interstitial H in amorphous In-Si-Zn oxide (In:Si:Zn = 3:1:2), 145-atom sample no. 1 | HISS (remark: a learned potential made the glass; the activation energy is too high, to judge by measurements on In-Ga-Zn oxides) | long-range diffusion barrier relative to the most stable site, q = +1: 1.38 eV